ordered MgTe0.5S2.5 (C2/c, #15) by r2SCAN meta-GGA => average distance from the S site to its first coordination shell 2.557 angstrom
Pb3Zn4S7 (Cm) by HSE06 hybrid DFT => average distance from the S site to its first coordination shell 2.420 angstrom